Crystal; Symmetry; Functional; E_hull [meV atom⁻¹]; Cohesive energy of the solid [eV atom⁻¹]; ρ_calc [g/cm³]; Formation energy E_f calculated with spin–orbit coupling (SOC) [eV atom⁻¹]
monoclinic Ce2Se6Tl3U; C2/m; r²SCAN+rVV10; 4; 4.61; 7.23; -1.403